Task: estimate the r2SCAN meta-GGA result for the (0001) surface of HfPd3 (R-3m) (4.6 Å film).
Answer: mean nearest-neighbour distance 2.643 angstrom, separation of the film's two opposite outermost atomic planes 2.344 angstrom and separation of the closest pair of atoms 2.643 angstrom

Task: estimate the HSE06 hybrid DFT result for CsRbY₂Se₄(112̄0) surface (P6̄m2, No. 187) (6.3 Å film).
Answer: mean nearest-neighbour distance 2.920 angstrom, separation of the film's two opposite outermost atomic planes 5.482 angstrom and separation of the closest pair of atoms 2.693 angstrom

Q: What does r2SCAN meta-GGA give for the (110) surface of Sc2NiGa (P4/mmm) (4.5 Å film)?
A: The mean nearest-neighbour distance is 2.554 angstrom, the separation of the film's two opposite outermost atomic planes is 2.384 angstrom and the separation of the closest pair of atoms is 2.454 angstrom.

Task: estimate the r2SCAN meta-GGA result for Hf₅Zr₂N₂(010) surface (C2/m, No. 12) (8.8 Å film).
Answer: mean nearest-neighbour distance 2.222 angstrom, separation of the film's two opposite outermost atomic planes 7.082 angstrom and separation of the closest pair of atoms 2.157 angstrom

Task: estimate the r2SCAN meta-GGA result for LaYAg₂(110) surface (P4/mmm, No. 123) (10.3 Å film).
Answer: mean nearest-neighbour distance 3.025 angstrom, separation of the film's two opposite outermost atomic planes 8.068 angstrom and separation of the closest pair of atoms 2.951 angstrom

Q: What does r²SCAN+D3(BJ) give for a two-dimensional crystal of VPt₄S₃Se₇ (Cm, No. 8) (2 layers)?
A: The mean nearest-neighbour distance is 2.436 angstrom, the geometric thickness (center to center of the outermost atoms) is 8.848 angstrom and the mean interlayer distance is 5.558 angstrom.

Task: estimate the r2SCAN meta-GGA result for the (100) surface of Nb6WPt (I4/mmm) (6.9 Å film).
Answer: mean nearest-neighbour distance 2.748 angstrom, separation of the film's two opposite outermost atomic planes 4.693 angstrom and separation of the closest pair of atoms 2.685 angstrom

Task: estimate the DFT (PBEsol) result for the (010) surface of MnRhP (Pnma) (7.2 Å film).
Answer: mean nearest-neighbour distance 2.314 angstrom, separation of the film's two opposite outermost atomic planes 5.423 angstrom and separation of the closest pair of atoms 2.274 angstrom

Q: What does HSE06 hybrid DFT give for the (010) surface of In3Ga2P3Sb2 (Cm) (8.4 Å film)?
A: The mean nearest-neighbour distance is 2.486 angstrom, the separation of the film's two opposite outermost atomic planes is 7.592 angstrom and the separation of the closest pair of atoms is 2.336 angstrom.

Q: What does r2SCAN meta-GGA give for Ta₈Ru(110) surface (I4/mmm, No. 139) (20.7 Å film)?
A: The mean nearest-neighbour distance is 2.784 angstrom, the separation of the film's two opposite outermost atomic planes is 18.42 angstrom and the separation of the closest pair of atoms is 2.695 angstrom.

Task: estimate the HSE06 hybrid DFT result for the (11-20) surface of CdInPSe (R3m) (6.3 Å film).
Answer: mean nearest-neighbour distance 2.540 angstrom, separation of the film's two opposite outermost atomic planes 4.623 angstrom and separation of the closest pair of atoms 2.482 angstrom

Q: What does r2SCAN meta-GGA give for MgPd₂As(100) surface (Cmcm, No. 63) (8.3 Å film)?
A: The mean nearest-neighbour distance is 2.540 angstrom, the separation of the film's two opposite outermost atomic planes is 7.416 angstrom and the separation of the closest pair of atoms is 2.438 angstrom.